Simulation summary

HfCp(NMe2)3 adsorbed on bare Si0.5Ge0.5(100), with buckled dimers (p(2×2)), coverage 0.82 per nm², reacted: split into HfC9H17N2 (on Ge) and C2H6N (on Si), 1 Hf-N bond opened by rev-vdW-DF2//r²SCAN+rVV10 (remark: the same calculation in r2SCAN+rVV10 missed its lab check; one random arrangement of the alloy; other products may be lower) => ΔE_ads, reactive, from the gas phase (exothermic < 0) -2.29 eV
SiCl4 on the GaN(10-10) surface, terminated by F on the outermost Ga and H on the outermost N, one per atom, coverage 1.01 per nm², reacted: split into SiFCl3 (with F from the surface, unbound) and Cl (on Ga), 1 Si-Cl bond opened by r²SCAN+rVV10 (remark: not checked against measurements; other products may be lower) => ΔE_ads, reactive, from the gas phase (exothermic < 0) -1.43 eV